Computed values

* Sc₆Ge₂PTe₃ (C2/m, no. 12), point defect Vac(Sc)⁰ (site 1 of 2), 36-atom simulation cell: OFR2 density of electronic states g(E) within roughly 0.4 eV on either side of the Fermi level 0.249 states/eV per atom
* Zr₂FeNi₉ (P4/mmm, no. 123), point defect Vac(Fe)⁰, 48-atom simulation cell: r²SCAN density of electronic states g(E) within roughly 0.4 eV on either side of the Fermi level 0.460 states/eV per atom, spin polarization near EF -46.31 %, total spin magnetic moment of the cell 18.1 μ_B, largest on-site spin moment 3.321 μ_B
* HfWTi₃C₅ (R3m, no. 160), point defect Ti(W)⁰, 40-atom simulation cell: AM05 density of electronic states g(E) within roughly 0.4 eV on either side of the Fermi level 0.242 states/eV per atom
* Cu3Au-type Pt₃Sn, point defect Si(Sn), site fraction 1/8: HSE density of electronic states g(E) within roughly 0.4 eV on either side of the Fermi level 0.249 states/eV per atom
* Y₅Ge₃ (P6₃/mcm, no. 193): SCAN density of electronic states g(E) within roughly 0.4 eV on either side of the Fermi level 0.541 states/eV per atom
* Sr₂Ga₂Ge (C2/m, no. 12), point defect Vac(Ge)⁰, 30-atom simulation cell: HSE density of electronic states g(E) within roughly 0.4 eV on either side of the Fermi level 0.372 states/eV per atom
* Lu4Ru7Ge6 (Im-3m): HSE density of electronic states g(E) within roughly 0.4 eV on either side of the Fermi level 0.528 states/eV per atom
* Sr₂Pt₄AlSi₃ (C222, no. 21), point defect Eu(Sr), site fraction 1/6: r²SCAN density of electronic states g(E) within roughly 0.4 eV on either side of the Fermi level 0.668 states/eV per atom, spin polarization near EF 25.37 %, total spin magnetic moment of the cell 6.925 μ_B, largest on-site spin moment 6.764 μ_B